{"formula": "C₁₈H₂₈N₂O₂", "sg": "P1̄", "xc": "r2SCAN+rVV10 shifted to the HSE06 gap", "direct optical absorption onset E_onset at 1 μm⁻¹ [eV]": 4.42, "calculated absorption onset relative to the band gap [eV]": 0.18, "direct optical absorption onset E_onset at 10 μm⁻¹ [eV]": 4.44, "α at 589 nm (direct transitions only) [per μm]": 0.00, "photovoltaic efficiency limit of a 0.5 μm film from direct optical transitions [%]": 0.0}
{"formula": "Hf₂Al₃Si₂", "sg": "C2/m", "xc": "r²SCAN", "V/N [Å³ per atom]": 16.3}
{"formula": "Pd₂PtAgAu₄", "sg": "P4/mmm", "xc": "r²SCAN", "elastic stiffness C11 [GPa]": 195, "elastic stiffness C12 [GPa]": 145, "elastic stiffness C13 [GPa]": 157, "elastic stiffness C33 [GPa]": 192, "elastic stiffness C44 [GPa]": 57.9, "elastic stiffness C66 [GPa]": 43.2}
{"formula": "Zr₃RhIr₂", "sg": "Immm", "xc": "r²SCAN", "n(Zr 4d) per atom summed over filled states": 2.9, "normalized first moment of the occupied Zr 4d projected density of states about E_F [eV]": -2.85, "n(Rh 4d) per atom summed over filled states": 8.3, "normalized first moment of the occupied Rh 4d projected density of states about E_F [eV]": -2.67, "n(Ir 5d) per atom summed over filled states": 8.0, "normalized first moment of the occupied Ir 5d projected density of states about E_F [eV]": -3.23}